Computed values

zirconium nitride [Fm-3m, No. 225], in the unit cell of TiN / PBE / single-crystal elastic constant C44: 136.3 GPa / Poisson's ratio (Hill): 0.320 / polycrystalline longitudinal sound velocity: 10.25 km s⁻¹ / vt (polycrystal): 5.278 km s⁻¹ / θD from the mean sound velocity: 828.3 K [expt.: unstrained ZrN (B1, Fm-3m): Debye temperature 515 K (calorimetric, computed per mole of metal atoms only, low-temperature specific heat)]
ordered Sn0.0625Ge0.0625Si0.875 [P-42m, No. 111] / GFN1-xTB (tight binding) / single-crystal elastic constant C44: 52.05 GPa